Computed values

Within DFT (PBEsol), a neutral Zn vacancy (VZn) (12-fold site) in Zn5Ag2Ni (I4/mmm) (32-atom supercell) is found to have an electronic density of states near the Fermi level (within about 0.4 eV) of 0.274 states/eV per atom.
Ga2Rh2ZrHfMg2 (P-4m2) was studied in MS0, where its index of refraction at 193 nm equals 1.202 and its extinction coefficient k at 193 nm equals 2.119.